Calculations on CsSc20S22 in Pmm2 with r²SCAN+rVV10 yield a density of 3.47 g/cm³, an energy above competing phases of 22 meV/atom, a cohesive energy of 5.70 eV/atom and a states at Fermi level of 0.45 per eV per atom.
Calculations on rhombohedral Ti9O2N8 in R-3m with r2SCAN yield a density of 5.07 g/cm³, an energy above competing phases of 33 meV/atom, a cohesive energy of 6.66 eV/atom and a states at Fermi level of 0.40 per eV per atom.
With r²SCAN+rVV10, we obtain for monoclinic In33Bi31O in Pm a density of 8.69 g/cm³, an energy above competing phases of 34 meV/atom, a cohesive energy of 2.66 eV/atom and a states at Fermi level of 0.23 per eV per atom.
With r2SCAN, we obtain for monoclinic ordered Hf0.5Zr0.5F4 in C2 a density of 5.76 g/cm³, an energy above competing phases of 6 meV/atom and a cohesive energy of 5.96 eV/atom.
Calculations on tetragonal GaAl5Sb4As2 in P-4m2 with r²SCAN+rVV10 yield a density of 4.35 g/cm³, an energy above competing phases of 28 meV/atom and a cohesive energy of 3.58 eV/atom.
Calculations on triclinic Ni3IrAs4S4 in P1 with OFR2 yield a density of 7.17 g/cm³ and a states at Fermi level of 0.62 per eV per atom.
Calculations on rhombohedral CaLa2Pd2 in R-3 with r2SCAN yield a density of 6.41 g/cm³, an energy above competing phases of 6 meV/atom, a cohesive energy of 4.30 eV/atom and a states at Fermi level of 0.81 per eV per atom.
Calculations on Hf3NiPt2AlSnSb in Imm2 with r2SCAN yield a density of 11.57 g/cm³, an energy above competing phases of 61 meV/atom and a cohesive energy of 5.85 eV/atom.
Calculations on Zr2NbC3 in Immm with r2SCAN yield a density of 6.96 g/cm³, an energy above competing phases of 7 meV/atom, a cohesive energy of 7.67 eV/atom and a states at Fermi level of 0.25 per eV per atom.
Calculations on tetragonal LaMgBi in P4/nmm with r²SCAN+rVV10 yield a density of 6.75 g/cm³, a cohesive energy of 3.53 eV/atom and a states at Fermi level of 0.483 per eV per atom.
With r2SCAN, we obtain for rhombohedral KHf4Ta5C8Sb2 in R-3m a density of 11.71 g/cm³, an energy above competing phases of 95 meV/atom, a cohesive energy of 7.34 eV/atom and a states at Fermi level of 0.37 per eV per atom.
Calculations on triclinic (N2O)(SO2F2)3 in P1 with r²SCAN+rVV10 yield a density of 2.31 g/cm³, an energy above competing phases of 36 meV/atom and a cohesive energy of 3.83 eV/atom.